1. ordinary near-interface As–As bond in Al2O3/In0.5Ga0.5As(001) (As-terminated substrate), 1.2 Å into the In0.5Ga0.5As from interface 2, the lower As-terminated (001) face of In0.5Ga0.5As against Al2O3, total charge +1, reaction: among the atoms of As-H-As, a step that breaks As-As and As-H and forms As-As and O-H: r2SCAN + transition-state theory with a kT/h prefactor (remark: one path at one site in one model; a more direct path may be much lower; more than one step, with one saddle converged; not checked against measurements) log10 of the zero-point-corrected forward rate per second (at 125 °C) -8.9, log10 of the zero-point-corrected forward rate per second (at 400 °C) 0.2, log10 of the zero-point-corrected reverse rate per second (at 125 °C) 7.1, log10 of the zero-point-corrected reverse rate per second (at 400 °C) 9.7
2. O vacancy in the vicinity of the a-InGaZnO4/a-SiO2 interface (model no. 2), 6.6 Å into the amorphous InGaZnO4 from interface 1, total charge +2, reaction: H in the O vacancy + H on a nearby anion → the vacancy + H2: HISS + transition-state theory with a kT/h prefactor (remark: one path at one site in one model; the reactants have a lower arrangement; not checked against measurements) log10 of the zero-point-corrected forward rate per second (at 125 °C) -6.3, log10 of the zero-point-corrected forward rate per second (at 400 °C) 1.8
3. unsaturated Si bond (backing atoms Ge, Ge, Si) in the vicinity of the boundary between HfO2/SiO2 and Si0.75Ge0.25(001) constrained to the Si in-plane lattice parameter, 0.6 Å into the Si0.75Ge0.25 from interface 4, the lower (001) face of Si0.75Ge0.25 against SiO2, total charge 0, reaction: Si-H + H′2 → Si-H′ + HH′: r2SCAN+rVV10 + transition-state theory with a kT/h prefactor (remark: one path at one site in one model; the same calculation in HSE06 missed its lab check) log10 of the zero-point-corrected forward rate per second (at 125 °C) -19.7, log10 of the zero-point-corrected forward rate per second (at 400 °C) -6.2, log10 of the zero-point-corrected reverse rate per second (at 125 °C) -19.7, log10 of the zero-point-corrected reverse rate per second (at 400 °C) -6.2
4. an O vacancy near the interface of HfO2/SiO2 on Si(001), 0.3 Å into the Si from interface 1, the upper (001) face of Si against SiO2, total charge 0, reaction: Si-Si + H2 → Si-H + H-Si: r2SCAN+rVV10 + transition-state theory with a kT/h prefactor (remark: one path at one site in one model; not checked against measurements) log10 of the zero-point-corrected forward rate per second (at 125 °C) -16.4, log10 of the zero-point-corrected forward rate per second (at 400 °C) -4.2, log10 of the zero-point-corrected reverse rate per second (at 125 °C) -4.4, log10 of the zero-point-corrected reverse rate per second (at 400 °C) 2.9
5. normal Si-Si bond near the interface between nitrided SiO2 and Si(001), 1.2 Å into the Si from interface 1, total charge 0, reaction: Si-Si + HF → Si-F + H-Si: RPBE + transition-state theory with a kT/h prefactor (remark: one path at one site in one model; not checked against measurements) log10 of the zero-point-corrected forward rate per second (at 125 °C) -3.9, log10 of the zero-point-corrected forward rate per second (at 400 °C) 3.2, log10 of the zero-point-corrected reverse rate per second (at 125 °C) -5.5, log10 of the zero-point-corrected reverse rate per second (at 400 °C) 2.3
6. SiO2 on Si0.75Ge0.25(110) strained to Si, Si dangling bond (backed by three Si, a centre of the Pb family) near the interface, 0.9 Å into the Si0.75Ge0.25 from interface 1, total charge 0, reaction: Si• + HF → Si-F + H: LC-ωPBE + transition-state theory with a kT/h prefactor (remark: one path at one site in one model; the released atom ends up bonded, not free; not checked against measurements) log10 of the zero-point-corrected forward rate per second (at 125 °C) 0.6, log10 of the zero-point-corrected forward rate per second (at 400 °C) 5.9, log10 of the zero-point-corrected reverse rate per second (at 125 °C) -1.9, log10 of the zero-point-corrected reverse rate per second (at 400 °C) 4.4
7. undercoordinated C atom with three Si neighbours near the interface of 4H-SiC/SiO2 on the polar faces of the 4H-SiC, 0.8 Å into the 4H-SiC from interface 2, the C face, (000-1), of 4H-SiC against SiO2, total charge 0, reaction: C• + HF → C-F + H: LC-ωPBE + transition-state theory with a kT/h prefactor (remark: one path at one site in one model; not checked against measurements) log10 of the zero-point-corrected forward rate per second (at 125 °C) -20.3, log10 of the zero-point-corrected forward rate per second (at 400 °C) -6.5, log10 of the zero-point-corrected reverse rate per second (at 125 °C) -4.3, log10 of the zero-point-corrected reverse rate per second (at 400 °C) 2.9
8. a regular In-O bond near the interface of amorphous Al2O3 on bixbyite In2O3(001), 0.6 Å into the bixbyite In2O3 from interface 2, total charge 0, reaction: In-O + H2O → In-OH + H-O: HISS + transition-state theory with a kT/h prefactor (remark: one path at one site in one model; the reactants have a lower arrangement; not checked against measurements) log10 of the zero-point-corrected forward rate per second (at 125 °C) 5.3, log10 of the zero-point-corrected forward rate per second (at 400 °C) 8.6
9. near-interface N dangling bond with mixed back bonds (two Si, one Ga) for Si3N4 on polar-oriented GaN, 1.3 Å into the amorphous Si3N4 from interface 1, the Ga face, (0001), of GaN against Si3N4, total charge 0, reaction: N-H + H′2 → N-H′ + HH′: r2SCAN + transition-state theory with a kT/h prefactor (remark: one path at one site in one model; an end point may not be fully relaxed; more than one step, with one saddle converged; not checked against measurements) log10 of the zero-point-corrected forward rate per second (at 125 °C) 0.0, log10 of the zero-point-corrected forward rate per second (at 400 °C) 5.5
10. O vacancy defect near the interface of an amorphous Al2O3 film with a β-Ga2O3(-201) substrate, 1.1 Å into the β-Ga2O3 from interface 1, total charge +1, reaction: H in the O vacancy → the vacancy + H on a nearby anion: HISS + transition-state theory with a kT/h prefactor (remark: one path at one site in one model; not checked against measurements) log10 of the zero-point-corrected forward rate per second (at 125 °C) -8.5, log10 of the zero-point-corrected forward rate per second (at 400 °C) 0.4
11. Si3≡Si• dangling bond near the HfO2/Si(001) interface, 0.6 Å into the Si from interface 1, the upper (001) face of Si against HfO2, total charge +1, reaction: among the atoms of Si-H + H on an anion, a step that breaks Si-H and O-H and forms Si-H and O-H: HISS + transition-state theory with a kT/h prefactor (remark: one path at one site in one model; a more direct path may be much lower; the reactants have a lower arrangement; the same calculation in HSE06 missed its lab check) log10 of the zero-point-corrected forward rate per second (at 125 °C) -4.7, log10 of the zero-point-corrected forward rate per second (at 400 °C) 2.8
12. O-vacancy defect near the interface of an amorphous HfO2 film on amorphous SiO2, 2.7 Å into the amorphous HfO2 from interface 1, total charge +1, reaction: H in the O vacancy → the vacancy + H on a nearby anion: HSE06 + transition-state theory with a kT/h prefactor (remark: one path at one site in one model; not checked against measurements) log10 of the zero-point-corrected forward rate per second (at 125 °C) -27.1, log10 of the zero-point-corrected forward rate per second (at 400 °C) -10.5, log10 of the zero-point-corrected reverse rate per second (at 125 °C) 9.9, log10 of the zero-point-corrected reverse rate per second (at 400 °C) 11.4